Computed values

When the reaction Hf(hfac)2* + F* + Hhfac(g) → Hf(hfac)3* + HF(g) at a top Hf atom (originally bonded to 6 F) on HfF4(-111) (1.78 nm² cell) is calculated with ωB97M-V//r2SCAN+rVV10 (remark: not checked against measurements; a state may be metastable), the reaction energy of the ligand's uptake is 0.25 eV.

When the reaction La(THF)* + THF(g) → La(THF)2* at a top La atom (originally bonded to 8 Cl) on (10-10) LaCl$_3$ surface (cell area 1.96 nm²) is calculated with RPBE//r2SCAN+rVV10 (remark: not checked against measurements; a state may be metastable), the reaction energy of the ligand's uptake is 0.41 eV.

When the reaction Al* + F* + Hacnac(g) → Al(acnac)* + HF(g) (acnac = 4-iminopent-2-en-2-olate) at a top Al atom (originally bonded to 6 F) on α-AlF$_3$(01-12), six-coordinated site (cell area 1.92 nm²) is calculated with RPBE//r2SCAN+rVV10 (remark: not checked against measurements), the reaction energy of the ligand's uptake is 0.25 eV.

When the reaction Y(CH3COO)* + CH3COOH(g) → Y(CH3COO)2* + H* (on O) at a top Y atom (originally bonded to 5 O) on bare bixbyite Y2O3(111) (1.94 nm² cell) is calculated with HSE06-D3(BJ)//r2SCAN+rVV10 (remark: not checked against measurements; a state may be metastable), the reaction energy of the ligand's uptake is -2.06 eV.